With r2SCAN meta-GGA, we obtain for Si on C's site near the interface of nitrided SiO2 on 4H-SiC(11-20) (5.3 Å into the 4H-SiC from interface 2, at a site bonded to 4 Si) (remark: one site in one model; one charge is only metastable; the same calculation in HSE06 missed its lab check) a transition level above valence band of 4H-SiC (+2/+1) of -0.39 eV.
With HISS, we obtain for the C interstitial near the Al2O3/4H-SiC(0001) interface (0.6 Å from interface 2 on the amorphous Al2O3 side, C face (000-1) of 4H-SiC, q = +2: 1 C + 1 O bonds, q = -4: 1 Al + 1 C + 1 O bonds) (remark: one site in one model; one charge is only metastable; includes a wider rearrangement of the stack; the same calculation in HSE06 missed its lab check) a transition level above valence band of 4H-SiC (+2/0) of -0.16 eV and a transition level above valence band of 4H-SiC (+1/0) of -1.27 eV.